DFT results

compound  system  functional  remark  initial-state O 1s binding-energy shift (relative to its element's mean in the defect-free film) [eV]  initial-state O 1s binding-energy shift (relative to the same atom without the defect) [eV]
amorphous InGaZnO4 (cooled at 270 K/ps)  O atom (bonded to 2 In and 1 Ga; 2.39 Å from the defect) at interstitial H (charge -1; as H on metal; nearest metals Ga at 1.6 Å, Ga at 2.0 Å, In at 2.6 Å, Zn at 3.5 Å and Zn at 3.5 Å)  r2SCAN  not checked against measurements; a learned potential made the glass; usually not the lowest form at this charge; without the cell's charged background, about 0.2 eV higher per unit of positive charge; with the core hole its sign may differ  -0.16  -0.06